Zr5NbC3N3 in P3m1 was studied in MACE-MPA-0 (machine-learned potential), where its lowest Γ-point phonon frequency excluding acoustic modes (imaginary reported as negative) equals 80.99 cm^-1. the yttrium scandium indium nitride YSc₂InN₄ in #47 was studied in GGA-PBEsol, where its lowest Γ-point phonon frequency excluding acoustic modes (imaginary reported as negative) equals 106.0 cm^-1. AsGaInP in #160 (-0.5% biaxial strain in the (0001) plane) was studied in GGA-PBEsol, where its lowest Γ-point phonon frequency excluding acoustic modes (imaginary reported as negative) equals 52.29 cm^-1. Within PET-OMat-S (machine-learned potential), RbCd4P3 in R-3m is found to have a lowest Γ-point phonon frequency excluding acoustic modes (imaginary reported as negative) of 38.16 cm^-1. Within GGA-PBEsol, a sheet of ZnGeCl6 is found to have a lowest Γ-point phonon frequency excluding acoustic modes (imaginary reported as negative) of 70.02 cm^-1. Within GGA-PBEsol, an isolated sheet of GeSe₄Sn is found to have a lowest Γ-point phonon frequency excluding acoustic modes (imaginary reported as negative) of 65.06 cm^-1. wurtzite indium arsenide was studied in PET-OMAD-S+D3(BJ) (machine-learned potential), where its lowest Γ-point phonon frequency excluding acoustic modes (imaginary reported as negative) equals 36.35 cm^-1. the magnesium cadmium fluoride MgCdF₄ in #65 (-1.5% biaxial strain in the (010) plane) was studied in PET-OMAD-S (machine-learned potential), where its lowest Γ-point phonon frequency excluding acoustic modes (imaginary reported as negative) equals -63.30 cm^-1.